{"compound": "4H-silicon carbide", "system": "substitutional titanium on the carbon site (Ti_C), polytype 4H, h site, charge q = +2, relaxed off-site into a configuration resembling Ti_i–V_C, free-carrier scattering omitted, defect density 1e20/cm³, directional average", "method": "HSE06 (partly with r2SCAN force constants) + T-matrix and Boltzmann transport", "remark": "the same calculation in r2SCAN missed its lab check on dopants that give free carriers; the defect's scattering is probably a little low; from a small supercell, whose images affect the defect strongly", "lattice thermal conductivity at 300 K (free paths limited by boundaries to 20 nm) [W/(m K)]": 21.0, "lattice thermal conductivity at 300 K (free paths limited by boundaries to 100 nm) [W/(m K)]": 39.0, "lattice thermal conductivity at 300 K (free paths limited by boundaries to 1000 nm) [W/(m K)]": 68.4}